With vdW-DF3-opt1, we obtain for the neutral point defect V_N (5-fold site) in TaZr₃Hf₃N₈ [R3̄m, #166] (30-atom cell, chemical potentials of the pure elements) (remark: doubtful: it includes the strain energy of another functional's geometry) a defect formation energy of 3.62 eV.
Calculations on a neutral Au vacancy (site 1 of 2) in Sr2Au6AgZn [C2/m] (30-atom cell, from the pure elements) with BLYP (remark: doubtful: it includes the strain energy of another functional's geometry) yield a defect formation energy of 0.13 eV.
Calculations on the neutral point defect Si_Ir in IrLaSiP [P4/nmm, #129] (32-atom cell, chemical potentials of the pure elements) with HSE06 (remark: doubtful: it includes the strain energy of another functional's geometry) yield a defect formation energy of 2.79 eV.
With rVV10, we obtain for the neutral point defect V_Sb (site 1 of 4) in Sb₈Se₃ [C2/m, #12] (44-atom cell, Se-rich growth conditions) a defect formation energy of 1.27 eV.
With r2SCAN, we obtain for the neutral point defect Cu_Rh (11-fold site) in Sn₂Rh₂Cu [Pmma, #51] (30-atom cell, chemical potentials of the pure elements) a defect formation energy of 1.01 eV.
With LDA, we obtain for a neutral Ge vacancy (site 9 of 12) in SnGe12Si [R3m] (42-atom cell, from the pure elements) (remark: doubtful: it includes the strain energy of another functional's geometry) a defect formation energy of 2.66 eV.
With OFR2, we obtain for a neutral Ti-on-W antisite (site 1 of 2) in TiWN2 [P3m1] (32-atom cell, from the pure elements) (remark: doubtful: it includes the strain energy of another functional's geometry) a defect formation energy of -2.37 eV.
Calculations on the neutral point defect Pb_Sn in Sn₂PbCaO₆ [Amm2, #38] (30-atom cell, chemical potentials of the pure elements) with mBEEF (remark: doubtful: it includes the strain energy of another functional's geometry) yield a defect formation energy of 2.66 eV.